Computed values

Calculations on the (111) surface of RuIn3Al8Sb12 (P1) with r2SCAN+rVV10 (remark: may be polar) yield a surface energy per unit area of 0.75 J m⁻².